DFT results

DFT (PBEsol) predicts that C substituting for N (next to 2 Al and 4 Sc) in AlSc4N5 (I4/m) (1 in 15) has an a-axis length of 6.960 Å, a c-axis length of 4.431 Å, an average of the 6 shortest interatomic distances from the doping site of 2.197 Å and a relative change in volume per atom of 0.812 %.